DFT results

hexagonal lanthanum oxide (P-3m1), Al atom occupying a La lattice site next to an Al atom occupying a La lattice site, charge 0, atom: O with 5 La at 2.44 to 2.86 Å, 3.6 Å from the defect; HSE06 ΔSCF on r2SCAN geometries (remark: such values missed their lab check); core-level O 1s binding-energy shift (relative to the same site in the perfect crystal) -0.25 eV; core-level O 1s binding-energy shift (relative to the mean over O's sites in the perfect crystal) -0.51 eV
amorphous oxide with a metal composition of In:Ga:Zn = 1:2:1, O atom (of a hydroxyl; neighbours Ga at 1.89 Å (which has 4 O), In at 2.23 Å (6 O); H at 0.975 Å; 0.98 Å from the defect) at interstitial H (charge +1; as a hydroxyl; nearest metals Ga at 2.5 Å, In at 2.7 Å, In at 3.0 Å, Zn at 3.0 Å and Ga at 3.1 Å); r2SCAN ΔSCF (remark: a learned potential made the glass; without the cell's charged background, about 0.2 eV higher per unit of positive charge); core-level O 1s binding-energy shift (relative to its element's mean in the defect-free film) 1.72 eV
low-cristobalite SiO2 (101) facet terminated by single silanols at 4.9/nm², O atom (bonded to C and Ta; accepting an H bond from O; one of 5 alike) of intact adsorbed Ta(OMe)5, adsorption density 0.61 nm⁻²; r2SCAN ΔSCF on r2SCAN+rVV10 geometries (remark: not checked against measurements); core-level O 1s binding-energy shift (relative to O bonded to C and Ta in gaseous Ta(OMe)5) -0.21 eV; initial-state part of the O 1s shift (relative to O bonded to C and Ta in gaseous Ta(OMe)5) 0.36 eV; final-state (screening) part of the O 1s shift (relative to O bonded to C and Ta in gaseous Ta(OMe)5) -0.57 eV
monoclinic zirconia, La atom occupying a Zr lattice site next to a Ti atom occupying a Zr lattice site, charge -1, atom: O with 1 Ti at 1.81 Å, 1 Zr at 2.16 Å and 1 La at 2.35 Å, 1.8 Å from the defect; PBEsol ΔSCF on r2SCAN geometries (remark: such values missed their lab check); core-level O 1s binding-energy shift (relative to the same site in the perfect crystal) -0.13 eV; core-level O 1s binding-energy shift (relative to the mean over O's sites in the perfect crystal) -0.35 eV
monoclinic hafnium oxide, W atom occupying a Hf lattice site next to a Zr atom occupying a Hf lattice site, charge +2, atom: O with 1 W at 1.87 Å, 1 Hf at 2.20 Å and 1 Zr at 2.28 Å, 1.9 Å from the defect; r2SCAN ΔSCF (remark: such values missed their lab check); core-level O 1s binding-energy shift (relative to the same site in the perfect crystal) 1.34 eV; core-level O 1s binding-energy shift (relative to the mean over O's sites in the perfect crystal) 1.10 eV; initial-state part of the O 1s shift (relative to the same site in the perfect crystal) 1.77 eV; final-state (screening) part of the O 1s shift (relative to the same site in the perfect crystal) -0.43 eV
0.25 ML O(hcp)/Ru(0001)-(2×2), O atom (bonded to H and C; donating an H bond to O) of intact adsorbed 2,2,6,6-tetramethyl-3,5-heptanedione (enol), adsorption density 0.57 nm⁻²; r2SCAN ΔSCF on r2SCAN+rVV10 geometries (remark: not checked against measurements); core-level O 1s binding-energy shift (relative to O bonded to H and C in gaseous Hthd, after adding the adsorbate-free surface's work function) -0.34 eV; initial-state part of the O 1s shift (relative to O bonded to H and C in gaseous Hthd, after adding the adsorbate-free surface's work function) 1.92 eV; final-state (screening) part of the O 1s shift (relative to O bonded to H and C in gaseous Hthd, after adding the adsorbate-free surface's work function) -2.26 eV
bare Mo(110), O atom (bonded to C and Ti, and to Mo of the surface; one of 4 alike) of intact adsorbed Ti(OMe)4, coverage 0.89 per nm²; r2SCAN ΔSCF on r2SCAN+rVV10 geometries (remark: not checked against measurements); core-level O 1s binding-energy shift (relative to O bonded to C and Ti in gaseous Ti(OMe)4, after adding the adsorbate-free surface's work function) -0.72 eV; initial-state part of the O 1s shift (relative to O bonded to C and Ti in gaseous Ti(OMe)4, after adding the adsorbate-free surface's work function) 1.66 eV; final-state (screening) part of the O 1s shift (relative to O bonded to C and Ti in gaseous Ti(OMe)4, after adding the adsorbate-free surface's work function) -2.38 eV
Si0.5Ge0.5(100), with OH on each dimer's Si and H on its Ge, on alternate sides of the row, O atom (bonded to 2 Si of the surface) of adsorbed atomic O, coverage 0.82 per nm²; HSE06 ΔSCF on r2SCAN+rVV10 geometries (remark: not checked against measurements; one random arrangement of the alloy; a bond of the surface opens); core-level O 1s binding-energy shift (relative to O bonded to 2 H in gaseous H2O) -4.35 eV